First-principles data

Q: What does rigid-ion Morse (force field) give for TiGeO$_4$ (space group F-43m, No. 216) (remark: doubtful: the cell and its end members may not have kept one structure)?
A: The alloy formation enthalpy from the Fd-3m parent compounds TiO$_2$ and GeO$_2$ is 0.767 meV atom⁻¹.

Q: What does hybrid DFT (HSE06) give for Ti$_3$GeO$_8$ (space group P-4m2, No. 115) (remark: doubtful: it includes the strain energy of another functional's geometry)?
A: The alloy formation enthalpy from the Fd-3m parent compounds TiO$_2$ and GeO$_2$ is -24.53 meV atom⁻¹.